Task: estimate the BLYP result for Ta2V3Rh in R-3m.
Answer: lowest optical-branch frequency at the BZ center (negative for an imaginary mode) 112.8 1/cm

Task: estimate the PET-OMat-S (machine-learned potential) result for Co3Cu7 in C2/m.
Answer: lowest optical-branch frequency at the BZ center (negative for an imaginary mode) 101.7 1/cm

Task: estimate the HSE result for RhCu6Pt in P-6m2.
Answer: lowest optical-branch frequency at the BZ center (negative for an imaginary mode) 71.15 1/cm

Q: What does PET-OMat-S (machine-learned potential) give for FePt2Ga in I4/mmm?
A: The lowest optical-branch frequency at the BZ center (negative for an imaginary mode) is 63.30 1/cm.